Interstitial Ar in RuSi (Pm-3m) (Ar takes a site of Si and pushes that atom out, under 1 bar of Ar, if no compound forms) was studied in r2SCAN (remark: not checked against measurements; the small cell strains the interstitial, raising its energy), where its log10 of the argon solubility (atoms per host atom) at 100 °C equals -188.5, its log10 of the argon solubility (atoms per host atom) at 400 °C equals -107.1 and its log10 of the argon solubility (atoms per host atom) at 800 °C equals -69.4.